Relaxed structures from a DFT study of interstitial Pd at the Lomer edge dislocation in Si (Fd-3m)

They can include metastable forms and reference structures, such as a clean host or a free molecule. Learned potentials proposed many of the starting structures, and made any amorphous part.

The defect in the dipole's cell (PdSi560, charge -2), relaxed in r2SCAN:
561
Lattice="19.118 -19.3038 -1.9265 19.1181 19.3038 1.9234 0 0 15.3992" pbc="T T T"
Si 19.207 -17.246 -0.002
Si 21.223 -15.864 -0.003
Si 17.4 -15.835 -0.001
Si 15.895 -11.681 0
Si 19.635 -11.736 -0.003
Si 23.477 -11.732 -0.006
Si 12.126 -11.557 0.003
Si 25.456 -10.367 -0.007
Si 10.192 -10.294 0.002
Si 14.051 -10.294 0.001
Si 17.786 -10.319 -0.002
Si 21.56 -10.344 -0.006
Si 8.277 -6.471 0.001
Si 12.122 -6.47 0.001
Si 15.835 -6.305 -0.001
Si 19.54 -6.195 -0.005
Si 23.4 -6.168 -0.008
Si 27.342 -6.055 -0.019
Si 31.275 -6.051 -0.016
Si 10.199 -5.237 0.001
Si 6.493 -5.022 0.001
Si 13.905 -5.019 0
Si 17.59 -4.812 -0.003
Si 21.402 -4.802 -0.005
Si 25.292 -4.74 -0.013
Si 33.33 -4.738 -0.008
Si 29.309 -4.614 -0.029
Si 9.012 -1.243 0
Si 11.395 -1.24 0.001
Si 5.42 -0.764 0
Si 14.986 -0.763 -0.002
Si 1.554 -0.707 -0.001
Si 18.838 -0.712 -0.003
Si 22.684 -0.679 -0.007
Si 35.929 -0.665 -0.005
Si 26.565 -0.533 -0.019
Si 32.037 -0.53 -0.018
Pd 29.296 -0.967 1.082
Si 18.854 -18.591 1.922
Si 17.587 -14.48 1.924
Si 21.402 -14.494 1.922
Si 19.538 -13.103 1.922
Si 23.404 -13.134 1.92
Si 15.827 -12.993 1.927
Si 10.196 -9.012 1.927
Si 14.054 -9.008 1.926
Si 17.788 -8.982 1.923
Si 21.56 -8.953 1.919
Si 25.452 -8.931 1.919
Si 29.31 -8.924 1.918
Si 8.262 -7.748 1.926
Si 12.129 -7.746 1.926
Si 15.898 -7.62 1.925
Si 19.636 -7.562 1.92
Si 23.478 -7.567 1.918
Si 27.379 -7.481 1.917
Si 10.202 -3.99 1.926
Si 6.589 -3.72 1.926
Si 13.816 -3.717 1.926
Si 17.399 -3.456 1.921
Si 21.214 -3.433 1.919
Si 25.156 -3.336 1.906
Si 33.46 -3.332 1.912
Si 29.304 -3.182 1.888
Si 8.512 -2.477 1.925
Si 11.891 -2.475 1.926
Si 4.992 -2.098 1.925
Si 15.417 -2.096 1.923
Si 19.208 -2.052 1.923
Si 23.058 -2.024 1.916
Si 35.572 -2.017 1.918
Si 27.011 -1.84 1.915
Si 31.597 -1.841 1.913
Si 7.949 1.897 1.924
Si 12.45 1.899 1.925
Si 3.947 2.024 1.924
Si 16.436 2.031 1.926
Si 20.283 2.06 1.924
Si 24.068 2.11 1.927
Si 34.535 2.11 1.924
Si 27.608 2.477 1.944
Si 30.999 2.478 1.946
Si 10.203 3.113 1.924
Si 6.053 3.344 1.922
Si 14.343 3.348 1.927
Si 18.28 3.44 1.927
Si 22.091 3.467 1.928
Si 25.682 3.718 1.929
Si 32.924 3.721 1.929
Si 29.304 3.986 1.929
Si 8.261 7.485 1.921
Si 12.127 7.487 1.923
Si 16.028 7.574 1.926
Si 19.867 7.568 1.927
Si 23.607 7.62 1.925
Si 27.377 7.745 1.927
Si 10.196 8.929 1.921
Si 14.053 8.938 1.924
Si 17.946 8.962 1.926
Si 21.718 8.983 1.925
Si 25.452 9.008 1.926
Si 23.682 12.995 1.924
Si 16.106 13.141 1.924
Si 19.974 13.11 1.925
Si 18.11 14.5 1.924
Si 21.929 14.488 1.924
Si 19.203 -17.247 3.847
Si 21.221 -15.865 3.846
Si 17.396 -15.835 3.85
Si 19.635 -11.736 3.847
Si 23.477 -11.732 3.844
Si 25.456 -10.367 3.844
Si 17.786 -10.318 3.849
Si 21.559 -10.344 3.844
Si 15.835 -6.306 3.85
Si 19.54 -6.196 3.845
Si 23.402 -6.164 3.84
Si 27.349 -6.031 3.839
Si 31.268 -6.028 3.842
Si 17.59 -4.813 3.846
Si 21.401 -4.802 3.844
Si 25.293 -4.732 3.836
Si 33.33 -4.73 3.84
Si 9.012 -1.243 3.85
Si 14.989 -0.763 3.848
Si 1.546 -0.707 3.85
Si 18.846 -0.712 3.847
Si 22.705 -0.677 3.842
Si 35.909 -0.664 3.845
Si 7.553 0.546 3.849
Si 3.61 0.67 3.849
Si 20.648 0.718 3.848
Si 10.198 4.577 3.848
Si 6.178 4.743 3.847
Si 8.239 6.04 3.847
Si 12.157 6.044 3.849
Si 14.052 10.374 3.849
Si 16.03 11.74 3.849
Si 19.875 11.742 3.85
Si 23.612 11.681 3.85
Si 12.128 11.824 3.846
Si 22.122 15.845 3.85
Si 18.295 15.872 3.849
Si 20.314 17.253 3.848
Si 15.896 -11.68 3.852
Si 12.125 -11.557 3.852
Si 10.192 -10.294 3.852
Si 14.05 -10.294 3.851
Si 8.277 -6.472 3.852
Si 12.122 -6.47 3.851
Si 10.199 -5.238 3.851
Si 6.493 -5.023 3.851
Si 13.905 -5.02 3.851
Si 29.309 -4.559 3.857
Si 11.395 -1.239 3.851
Si 5.417 -0.764 3.85
Si 26.618 -0.53 3.854
Si 31.985 -0.527 3.852
Si 12.853 0.552 3.85
Si 16.788 0.683 3.851
Si 24.494 0.781 3.856
Si 34.111 0.78 3.853
Si 28.11 1.231 3.857
Si 30.495 1.235 3.86
Si 14.213 4.745 3.851
Si 18.098 4.809 3.852
Si 21.907 4.821 3.853
Si 25.598 5.021 3.854
Si 33.016 5.023 3.854
Si 29.307 5.237 3.852
Si 16.103 6.175 3.852
Si 19.96 6.203 3.853
Si 23.668 6.307 3.852
Si 27.384 6.468 3.851
Si 31.23 6.471 3.851
Si 21.721 10.32 3.85
Si 25.456 10.293 3.851
Si 17.947 10.353 3.851
Si 18.851 -18.592 5.772
Si 17.584 -14.481 5.774
Si 21.401 -14.494 5.771
Si 19.537 -13.104 5.772
Si 23.403 -13.134 5.769
Si 15.825 -12.994 5.777
Si 10.196 -9.013 5.778
Si 14.053 -9.009 5.776
Si 17.787 -8.983 5.775
Si 21.56 -8.952 5.768
Si 25.453 -8.929 5.766
Si 29.31 -8.921 5.768
Si 8.263 -7.748 5.777
Si 12.128 -7.747 5.776
Si 15.898 -7.621 5.775
Si 19.635 -7.563 5.771
Si 23.478 -7.565 5.766
Si 27.379 -7.477 5.765
Si 10.202 -3.99 5.776
Si 6.589 -3.72 5.775
Si 13.816 -3.716 5.775
Si 17.4 -3.456 5.771
Si 21.217 -3.433 5.768
Si 25.157 -3.34 5.764
Si 33.46 -3.337 5.769
Si 29.303 -3.088 5.771
Si 8.512 -2.477 5.774
Si 11.891 -2.475 5.776
Si 4.99 -2.098 5.775
Si 15.418 -2.096 5.773
Si 19.211 -2.053 5.772
Si 23.06 -2.024 5.768
Si 35.569 -2.017 5.77
Si 27.044 -1.886 5.768
Si 31.569 -1.885 5.768
Si 7.948 1.897 5.774
Si 12.451 1.899 5.775
Si 3.945 2.024 5.774
Si 16.439 2.03 5.775
Si 20.288 2.059 5.773
Si 24.075 2.108 5.779
Si 34.529 2.109 5.776
Si 27.614 2.476 5.779
Si 30.994 2.477 5.781
Si 10.203 3.113 5.774
Si 6.052 3.344 5.772
Si 14.345 3.347 5.777
Si 18.283 3.439 5.777
Si 22.096 3.466 5.779
Si 25.688 3.716 5.778
Si 32.919 3.72 5.778
Si 29.304 3.99 5.778
Si 8.261 7.486 5.771
Si 12.127 7.488 5.773
Si 16.028 7.575 5.776
Si 19.866 7.569 5.777
Si 23.606 7.622 5.777
Si 27.377 7.745 5.776
Si 10.196 8.931 5.771
Si 14.054 8.938 5.774
Si 17.946 8.962 5.776
Si 21.717 8.984 5.776
Si 25.452 9.008 5.776
Si 23.682 12.994 5.775
Si 16.104 13.145 5.772
Si 19.975 13.11 5.775
Si 18.111 14.5 5.773
Si 21.929 14.488 5.774
Si 19.202 -17.247 7.697
Si 21.22 -15.866 7.695
Si 17.393 -15.84 7.697
Si 15.892 -11.684 7.704
Si 19.635 -11.735 7.695
Si 23.477 -11.731 7.693
Si 12.125 -11.56 7.704
Si 25.456 -10.365 7.692
Si 14.049 -10.295 7.702
Si 17.784 -10.321 7.7
Si 21.56 -10.343 7.693
Si 8.277 -6.472 7.701
Si 12.122 -6.47 7.701
Si 15.835 -6.306 7.699
Si 19.54 -6.195 7.695
Si 23.4 -6.168 7.691
Si 27.348 -6.033 7.689
Si 31.268 -6.03 7.692
Si 10.199 -5.237 7.701
Si 6.493 -5.022 7.7
Si 13.905 -5.019 7.7
Si 17.59 -4.812 7.696
Si 21.402 -4.802 7.694
Si 25.289 -4.738 7.689
Si 33.332 -4.736 7.693
Si 29.308 -4.565 7.691
Si 9.012 -1.243 7.699
Si 11.395 -1.239 7.701
Si 5.416 -0.764 7.7
Si 14.99 -0.763 7.698
Si 1.543 -0.707 7.699
Si 18.849 -0.713 7.697
Si 22.71 -0.677 7.693
Si 35.904 -0.665 7.696
Si 26.646 -0.546 7.696
Si 31.96 -0.54 7.697
Si 7.553 0.546 7.699
Si 12.854 0.552 7.7
Si 3.608 0.669 7.698
Si 16.79 0.682 7.701
Si 20.651 0.718 7.698
Si 24.509 0.77 7.699
Si 34.098 0.77 7.696
Si 28.111 1.24 7.703
Si 30.495 1.244 7.706
Si 10.198 4.577 7.698
Si 6.178 4.743 7.697
Si 14.214 4.745 7.701
Si 18.1 4.808 7.701
Si 21.909 4.82 7.703
Si 25.6 5.02 7.703
Si 33.014 5.023 7.703
Si 29.307 5.237 7.703
Si 8.239 6.04 7.697
Si 12.158 6.044 7.699
Si 16.104 6.175 7.701
Si 19.961 6.202 7.702
Si 23.67 6.306 7.702
Si 27.384 6.469 7.702
Si 31.229 6.471 7.701
Si 21.721 10.32 7.702
Si 25.456 10.292 7.701
Si 14.051 10.376 7.697
Si 17.947 10.354 7.7
Si 16.03 11.742 7.697
Si 19.876 11.742 7.7
Si 23.612 11.68 7.7
Si 12.128 11.828 7.694
Si 22.12 15.845 7.699
Si 18.292 15.871 7.698
Si 20.311 17.252 7.697
Si 18.853 -18.591 9.622
Si 17.587 -14.479 9.618
Si 21.401 -14.494 9.62
Si 19.538 -13.102 9.619
Si 23.403 -13.135 9.617
Si 15.82 -13 9.63
Si 10.196 -9.012 9.627
Si 14.054 -9.008 9.626
Si 17.788 -8.982 9.623
Si 21.559 -8.954 9.618
Si 25.454 -8.93 9.617
Si 29.31 -8.921 9.618
Si 8.263 -7.748 9.626
Si 12.129 -7.746 9.626
Si 15.898 -7.621 9.624
Si 19.635 -7.563 9.62
Si 23.477 -7.568 9.616
Si 27.379 -7.476 9.616
Si 10.202 -3.99 9.625
Si 6.589 -3.72 9.625
Si 13.816 -3.716 9.625
Si 17.4 -3.456 9.62
Si 21.217 -3.434 9.618
Si 25.157 -3.342 9.614
Si 33.459 -3.339 9.62
Si 29.304 -3.105 9.619
Si 8.512 -2.476 9.624
Si 11.891 -2.475 9.626
Si 4.99 -2.098 9.625
Si 15.418 -2.096 9.623
Si 19.212 -2.053 9.622
Si 23.061 -2.025 9.618
Si 35.568 -2.019 9.62
Si 27.051 -1.895 9.619
Si 31.563 -1.893 9.619
Si 7.948 1.897 9.623
Si 12.452 1.899 9.624
Si 3.944 2.023 9.623
Si 16.44 2.03 9.625
Si 20.289 2.058 9.622
Si 24.082 2.101 9.624
Si 34.523 2.103 9.621
Si 27.614 2.474 9.629
Si 30.995 2.476 9.631
Si 10.203 3.113 9.623
Si 6.051 3.343 9.621
Si 14.345 3.347 9.626
Si 18.284 3.439 9.626
Si 22.1 3.462 9.626
Si 25.689 3.716 9.628
Si 32.919 3.72 9.628
Si 29.304 3.988 9.628
Si 8.261 7.487 9.62
Si 12.127 7.488 9.622
Si 16.027 7.575 9.625
Si 19.866 7.57 9.625
Si 23.61 7.617 9.629
Si 27.378 7.742 9.629
Si 10.196 8.932 9.62
Si 14.053 8.94 9.623
Si 17.945 8.963 9.624
Si 21.72 8.981 9.627
Si 25.453 9.006 9.627
Si 29.31 9.009 9.627
Si 23.682 12.995 9.624
Si 16.106 13.141 9.623
Si 19.974 13.11 9.624
Si 18.11 14.5 9.623
Si 21.928 14.488 9.624
Si 19.206 -17.246 11.546
Si 21.223 -15.865 11.545
Si 17.402 -15.831 11.542
Si 19.634 -11.737 11.546
Si 23.476 -11.734 11.542
Si 25.454 -10.37 11.539
Si 17.785 -10.319 11.548
Si 21.559 -10.345 11.543
Si 15.835 -6.306 11.549
Si 19.54 -6.195 11.544
Si 23.399 -6.169 11.541
Si 27.349 -6.034 11.541
Si 31.268 -6.031 11.544
Si 6.493 -5.022 11.55
Si 13.905 -5.019 11.55
Si 17.59 -4.812 11.546
Si 21.402 -4.803 11.543
Si 25.289 -4.74 11.539
Si 33.333 -4.738 11.543
Si 29.309 -4.562 11.55
Si 9.012 -1.243 11.549
Si 5.417 -0.764 11.549
Si 14.99 -0.763 11.547
Si 1.545 -0.707 11.549
Si 18.848 -0.713 11.546
Si 22.708 -0.678 11.543
Si 35.907 -0.665 11.545
Si 26.641 -0.552 11.544
Si 31.965 -0.545 11.545
Si 7.553 0.546 11.548
Si 12.854 0.552 11.55
Si 3.609 0.669 11.548
Si 20.65 0.718 11.548
Si 24.506 0.769 11.548
Si 34.101 0.77 11.545
Si 28.112 1.229 11.548
Si 10.198 4.576 11.547
Si 6.178 4.742 11.546
Si 14.214 4.745 11.55
Si 18.1 4.808 11.549
Si 21.908 4.821 11.547
Si 8.239 6.04 11.545
Si 12.158 6.043 11.547
Si 16.104 6.174 11.549
Si 19.96 6.203 11.549
Si 21.721 10.32 11.55
Si 14.051 10.375 11.547
Si 17.948 10.352 11.549
Si 16.031 11.739 11.548
Si 19.875 11.742 11.549
Si 23.612 11.681 11.549
Si 12.128 11.829 11.545
Si 22.12 15.845 11.549
Si 18.292 15.87 11.548
Si 20.31 17.252 11.547
Si 15.895 -11.681 11.55
Si 12.125 -11.558 11.553
Si 10.192 -10.294 11.552
Si 14.05 -10.294 11.551
Si 8.277 -6.471 11.551
Si 12.122 -6.47 11.55
Si 10.199 -5.237 11.55
Si 11.395 -1.239 11.551
Si 16.79 0.683 11.55
Si 30.495 1.234 11.552
Si 25.606 5.009 11.56
Si 33.007 5.012 11.56
Si 29.308 5.229 11.555
Si 23.675 6.3 11.555
Si 27.385 6.464 11.554
Si 31.228 6.467 11.553
Si 25.456 10.293 11.551
Si 18.866 -18.59 13.471
Si 17.586 -14.481 13.472
Si 21.402 -14.494 13.471
Si 19.538 -13.103 13.471
Si 23.404 -13.134 13.469
Si 15.824 -12.996 13.474
Si 10.196 -9.011 13.477
Si 14.054 -9.008 13.475
Si 17.788 -8.982 13.473
Si 21.559 -8.954 13.468
Si 25.449 -8.937 13.463
Si 29.31 -8.927 13.465
Si 8.263 -7.747 13.476
Si 12.129 -7.746 13.475
Si 15.898 -7.62 13.474
Si 19.635 -7.562 13.47
Si 23.477 -7.568 13.466
Si 27.374 -7.49 13.459
Si 10.202 -3.99 13.475
Si 6.589 -3.72 13.475
Si 13.816 -3.716 13.475
Si 17.399 -3.456 13.47
Si 21.214 -3.435 13.467
Si 25.151 -3.343 13.461
Si 33.466 -3.34 13.467
Si 29.304 -3.097 13.485
Si 8.512 -2.476 13.474
Si 11.891 -2.475 13.475
Si 4.991 -2.098 13.475
Si 15.417 -2.096 13.473
Si 19.209 -2.053 13.472
Si 23.056 -2.024 13.469
Si 35.574 -2.018 13.47
Si 27.037 -1.889 13.474
Si 31.577 -1.888 13.474
Si 7.949 1.897 13.473
Si 12.451 1.899 13.474
Si 3.946 2.024 13.472
Si 16.437 2.031 13.474
Si 20.285 2.06 13.471
Si 24.065 2.111 13.464
Si 34.539 2.113 13.462
Si 27.632 2.454 13.484
Si 30.977 2.454 13.489
Si 10.203 3.113 13.473
Si 6.053 3.344 13.471
Si 14.344 3.347 13.476
Si 18.281 3.44 13.475
Si 22.091 3.471 13.471
Si 25.699 3.698 13.486
Si 32.907 3.702 13.486
Si 29.305 3.984 13.484
Si 8.261 7.484 13.469
Si 12.128 7.486 13.471
Si 16.029 7.573 13.473
Si 19.867 7.568 13.475
Si 23.607 7.62 13.476
Si 27.378 7.744 13.477
Si 10.196 8.928 13.468
Si 14.055 8.935 13.47
Si 17.946 8.961 13.475
Si 21.718 8.983 13.475
Si 25.452 9.007 13.476
Si 23.682 12.995 13.474
Si 16.107 13.14 13.472
Si 19.975 13.11 13.474
Si 18.111 14.499 13.473
Si 21.929 14.488 13.473
Si 7.555 0.546 15.398
Si 12.851 0.552 15.399
Si 3.615 0.67 15.398
Si 16.783 0.683 15.4
Si 20.636 0.719 15.398
Si 24.457 0.79 15.389
Si 34.147 0.789 15.385
Si 28.084 1.213 15.438
Si 30.517 1.213 15.443
Si 10.198 4.576 15.397
Si 6.178 4.743 15.396
Si 14.213 4.745 15.4
Si 18.099 4.808 15.4
Si 21.908 4.82 15.4
Si 25.601 5.016 15.401
Si 33.012 5.019 15.401
Si 29.307 5.236 15.405
Si 8.239 6.04 15.396
Si 12.157 6.043 15.398
Si 16.103 6.175 15.4
Si 19.96 6.202 15.401
Si 23.67 6.304 15.399
Si 27.384 6.468 15.402
Si 31.229 6.469 15.401
Si 21.721 10.32 15.399
Si 25.456 10.293 15.4
Si 14.055 10.368 15.393
Si 17.948 10.352 15.4
Si 16.031 11.738 15.398
Si 19.875 11.742 15.399
Si 23.612 11.681 15.399
Si 12.133 11.815 15.388
Si 22.122 15.845 15.398
Si 18.295 15.87 15.398
Si 20.313 17.253 15.397
